Simulation summary

wurtzite ZnO (space group P63mc), Cu on Zn's site next to N on O's site, charge +3, spin 1/2, about Cs symmetry, nucleus: Cu with 2 O at 1.81 Å and 1 N at 1.88 Å, part of the defect, 1.88 Å from the atom with the most spin
functional: PBEsol on HSE06 geometries
remark: transition-metal guests' couplings missed their lab check; may be spin-contaminated; much of the isotropic part may be the PAW potential's error; the orbital term is left out, and may be large
isotropic ⁶³Cu hyperfine coupling a: -63.3 MHz